KBi2 (Fd-3m) by optB88-vdW -> formation energy per atom -0.36 eV atom⁻¹
WCrO6 (P4cc) by PW91 (remark: doubtful: it includes the strain energy of another functional's geometry) -> formation energy per atom -1.84 eV atom⁻¹